Computed values

At the r²SCAN+rVV10 level, rhombohedral Ca2AsCl in #166 shows a modulus of rigidity (G) of 23 GPa and a Young modulus of 57 GPa. According to r²SCAN+rVV10, chalcopyrite TlCuS2 has a modulus of rigidity (G) of 23 GPa and a Young modulus of 61 GPa. According to r²SCAN+rVV10, tetragonal TlInSe2 in I4/mcm has a modulus of rigidity (G) of 16 GPa and a Young modulus of 42 GPa. At the r2SCAN level, parkerite-type Rh3Bi2S2 shows a modulus of rigidity (G) of 28 GPa and a Young modulus of 75 GPa. At the r2SCAN level, tetragonal PtAlO4 in #109 shows a modulus of rigidity (G) of 115 GPa and a Young modulus of 299 GPa. At the r2SCAN level, Mn3Pd7 in C2/m shows a modulus of rigidity (G) of 57 GPa and a Young modulus of 153 GPa. At the r²SCAN+rVV10 level, hexagonal Li3Zn2Sn4 in #194 shows a modulus of rigidity (G) of 31 GPa and a Young modulus of 76 GPa. At the r2SCAN level, tetragonal Au4SnO4 in #86 shows a modulus of rigidity (G) of 5 GPa and a Young modulus of 15 GPa. According to r²SCAN+rVV10, hexagonal CuSb in #194 has a modulus of rigidity (G) of 30 GPa and a Young modulus of 83 GPa. At the r2SCAN level, ScB3O6 in Ibam shows a modulus of rigidity (G) of 74 GPa and a Young modulus of 192 GPa. At the r2SCAN level, tetragonal Be2SnSiAs4 in #82 shows a modulus of rigidity (G) of 53 GPa and a Young modulus of 129 GPa. At the r2SCAN level, hexagonal ordered Hf0.5Ti0.5Ni3 in #194 shows a modulus of rigidity (G) of 102 GPa and a Young modulus of 262 GPa.